Nb2Si2C3 [I4/mmm] / r2SCAN / D(E) averaged from about 0.2 eV below to about 0.2 eV above E_F 0.471 states/eV per atom / modulus of rigidity (Hill average) 96.62 GPa / E_VRH 251.0 GPa / second-order elastic constant C11 327.1 GPa / second-order elastic constant C12 185.2 GPa / second-order elastic constant C13 109.0 GPa